{"formula": "α-quartz SiO2(0001) with a silanol number of 9.7 OH/nm² (all geminal)", "case": "etch step (*O)2SiF2 + MeOH(g) → (*O)SiF2(OCH3) + *OH (MeOH breaking the Si-O back bond), 1.44 nm² cell", "xc": "HSE06-D3(BJ)//r2SCAN+rVV10 with a CCSD(T) cluster correction", "remark": "r2SCAN+rVV10 missed its lab check on barriers; a higher saddle may lie on the way", "ΔE‡ relative to the adsorbed reactants [eV]": 1.50, "transition-state energy relative to the separated reactants [eV]": 0.72, "backward barrier [eV]": 0.89}
{"formula": "glassy InGaZnO4", "case": "O atom (neighbours Ga at 1.89 Å (which has 4 O), Zn at 1.93 Å (4 O), In at 2.02 Å (4 O); 3.0 Å from the defect) at an O vacancy holding one H (charge 0; as H on metal; the missing O was bonded to 2 In, 1 Ga and 1 Zn; nearest metals In at 1.9 Å, In at 2.1 Å, Zn at 2.2 Å, Ga at 3.3 Å and Ga at 3.4 Å)", "xc": "r²SCAN", "remark": "a learned potential made the glass; it may ionize in a larger cell; this form is never the stable one in HSE06", "s-like net spin within the atom's PAW radius [electrons]": 0.004, "p contribution to the atom's net spin in its projector augmented-wave (PAW) sphere [electrons]": 0.053}